First-principles data

Task: estimate the r2SCAN result for Li4Zn3Al [P-4m2].
Answer: mass density 3.60 g cm⁻³, formation energy with respect to competing phases -1 meV/atom, crystal binding energy relative to isolated atoms 2.01 eV atom⁻¹ and DOS(E_F) 0.26 per eV per atom

Task: estimate the Boltzmann equation in PET-OMat, on a structure that the potential relaxed and DFT didn't result for VF₂ (vanadium difluoride) [Pa3̄] (temperature: 300).
Answer: average phonon linewidth-to-frequency ratio at 300 K from the Boltzmann transport equation with a machine-learned interatomic potential 1.07 %, relative coherence contribution to the lattice thermal conductivity at 300 K (BTE, machine-learned potential) 2.85 %, MLIP-BTE ratio of four-phonon to total scattering for heat-conducting modes at T = 300 K 7.9 % and Λ_50 at 300 K (phonon BTE, MLIP) 22.9 nm

Q: What does phonons alone in r2SCAN, at 300 K give for Y2AsSe [R-3m] (spin-orbit: if heavy)?
A: The resistivity due to electron-phonon scattering at 300 K is 18.25 μΩ·cm and the electronic mean free path ℓ at T = 300 K from r²SCAN, with any spin–orbit coupling correction included is 9.6 nm.

Q: What does r2SCAN give for ZnIn2SnN4 [Cmc21]?
A: The heat of formation is -0.09 eV atom⁻¹.

Task: estimate the r2SCAN result for Ta₂N (tantalum heminitride) [P3̄m1].
Answer: heat of formation -0.91 eV atom⁻¹
When Ta2N (phase not stated) is measured, the formation enthalpy is -270.9 kJ/mol (298 K).

Q: What does r2SCAN give for KCuTe4 [P212121]?
A: The bulk modulus B_0 is 17 GPa.

Q: What does r2SCAN+U give for WO₃ (tungstia) [P6₃/m]?
A: The ε(0) is 9.1.
When WO3 (P21/c) is measured, the static permittivity is 300.

Q: What does r2SCAN give for Pb₃Ba₂O₈ [C2/m]?
A: The heat of formation is -1.69 eV atom⁻¹.

Q: What does r2SCAN give for HfZrO₄ (hafnium zirconate) [Pmma] (temperature: 300)?
A: The lattice thermal conductivity along the most conductive direction at 300 K (BTE, r2SCAN) is 16.71 W/mK, the isotopically pure average lattice thermal conductivity at 300 K (r2SCAN, BTE) is 13.14 W/mK, the proportion of heat-carrying phonon scattering due to four-phonon interactions in an r2SCAN BTE calculation at 300 K is 9.2 %, the thermal-conductivity-weighted median phonon mean free path at 300 K from r2SCAN BTE calculations is 35.0 nm, the BTE-calculated LTC along the a axis at 300 K using r2SCAN is 16.71 W/mK and the lattice thermal conductivity along the b axis at 300 K (BTE, r2SCAN) is 16.19 W/mK.

Q: What does r2SCAN give for CuPdDySi₂ [I4̄m2]?
A: The bulk modulus B_0 is 137 GPa.

Task: estimate the r2SCAN result for the (110) face of AlMg₂SbN₄ [I4̄].
Answer: E_surf 2.59 J/m^2

Q: What does Boltzmann equation in PET-OMAD, on a structure that the potential relaxed and DFT didn't give for ZrRu₂Ge [Fm3̄m] (temperature: 300)?
A: The direction-averaged lattice thermal conductivity at 300 K from the phonon BTE with a machine-learning interatomic potential is 21.38 W/mK, the κ_ph at 300 K along the most thermally conductive direction, from the BTE using a machine learning potential (MLP) is 21.38 W/mK, the LTC in the most thermally resistive direction at 300 K from the phonon Boltzmann equation with MLIP force constants is 21.38 W/mK, the lattice thermal conductivity anisotropy ratio κ_max/κ_min at 300 K (BTE, machine-learned potential) is 1.00, the average isotopically pure lattice thermal conductivity at 300 K (BTE, machine-learning potential) is 27.02 W/mK and the average phonon linewidth-to-frequency ratio at 300 K from the Boltzmann transport equation with a machine-learned interatomic potential is 0.34 %.

Task: estimate the r2SCAN result for BeSiO₃ [R3̄c].
Answer: high-frequency dielectric constant ε_∞ (r2SCAN) 3.30

Task: estimate the first-order quasi-harmonic phonons in HSE06 (with r2SCAN's k-mesh correction) result for TlPd [P6₃/mmc].
Answer: HSE06 volume at 300 K including vibrational effects 22.04 Å³/atom and absolute ratio of negative- to positive-Grüneisen mode contributions to thermal expansion at 300 K (HSE06) 4 %

Task: estimate the r2SCAN result for the (010) surface of Y3Ta3NiOsIr4Sb6 [Pmm2] (no spin).
Answer: E_surf 1.57 J/m^2

Q: What does r2SCAN give for Pb₂ScNbO₆ (PSN) [Pa3̄]?
A: The mass density is 7.89 g cm⁻³, the formation energy with respect to competing phases is 36 meV/atom and the crystal binding energy relative to isolated atoms is 5.81 eV atom⁻¹.

Q: What does r2SCAN+U+rVV10 give for CuKCl₄ [I4/mcm]?
A: The net magnetic moment μ is 0.00 μB per atom.

Q: What does r2SCAN+rVV10 give for the (0001) surface of AgBi4Te2 [P3m1]?
A: The E_surf is 0.25 J/m^2.

Q: What does r2SCAN+U give for NaCaPO₄ (sodium calcium orthophosphate) [Cmcm]?
A: The theoretical electronic band gap is 5.57 eV.

Task: estimate the r2SCAN result for NaSbS₂ (sodium metathioantimonite) [R3̄m].
Answer: bulk modulus B_0 47 GPa

Task: estimate the r2SCAN result for Y₂H₃F [Pn3̄m].
Answer: lowest plasma energy ħω_p over all polarisations 3.75 eV, middle principal plasma frequency normalised by the highest 1, total solar absorptance of a smooth, flat surface 57 %, luminous transmittance in daylight (10 nm film) 49 %, plasmonic figure of merit −ε′/ε″ at 633 nm 0.00 and R(633 nm) 25 %

Task: estimate the r2SCAN result for Ni₄SiB [P6̄].
Answer: net magnetic moment μ 0.00 μB per atom

Q: What does PBEsol give for AlY₃B [Pm3̄m]?
A: The mass density is 4.16 g cm⁻³, the formation energy with respect to competing phases is 211 meV/atom and the DOS(E_F) is 1.18 per eV per atom.

Task: estimate the r2SCAN+rVV10 result for Os₃MoSc₂ [P3̄m1].
Answer: shear modulus of elasticity 121 GPa and elastic modulus (E) 310 GPa